First-principles data

1. Cs2TaNbO6 (P4/mmm, no. 123): MACE-MPA-0+D3(BJ) (machine-learned potential) ΔEf -2.5 eV per atom
2. ordered Si0.25Ge0.75 (P-4m2, no. 115): DFT (PBEsol) ΔEf 0.0 eV per atom
3. WC-type VN (P-6m2): r2SCAN meta-GGA (remark: doubtful: it includes the strain energy of another functional's geometry) ΔEf -1.4 eV per atom; vs experimental value: VN (face centred cubic, Fm-3m): formation enthalpy -218 kJ/mol
4. TaW (Amm2, no. 38): DFT (PBEsol) (remark: doubtful: it includes the strain energy of another functional's geometry) ΔEf -0.1 eV per atom
5. Cd2HgZnTe4 (P3m1), P3m1 order with 30% unlike pairs: SevenNet-l3i5 (machine-learned potential) ΔEf -0.4 eV per atom
6. Er2MnB2 (P42/mnm, no. 136): DFT (PBE) ΔEf -0.1 eV per atom
7. Sn2C3Si3 (R3m, no. 160): DFT (PBE) ΔEf 1.1 eV per atom
8. TaNb2VO10 (Pm, no. 6): WC (remark: doubtful: it includes the strain energy of another functional's geometry) ΔEf -2.6 eV per atom
9. PtPdGeSi (P21, no. 4): DFT (PBE) ΔEf -0.4 eV per atom
10. Cu2AlGaS4 (I-4): SevenNet-l3i5 (machine-learned potential) ΔEf -0.7 eV per atom
11. NbMoN2 (P3m1, no. 156): PET-OMat-S (machine-learned potential) ΔEf -0.5 eV per atom
12. BaPbSn2O6 (P4/mmm, no. 123): MS2 ΔEf -2.0 eV per atom